PBEsol predicts that monoclinic Hf₂Ta₃NbW₂Si₄ [Pm] has a DOS within ~0.4 eV of EF of 0.622 states/eV per atom, a G_Hill of 111.7 GPa, a Young's modulus E in the Hill approximation of 285.5 GPa, a maximum zone-centre vibrational frequency of the computational cell of 432.3 cm-1, a ΔH_mix relative to HfTa₂WSi₂ (Fmm2) and HfNb₂WSi₂ (Fmm2) of -0.711 meV/atom and a ν_VRH of 0.279.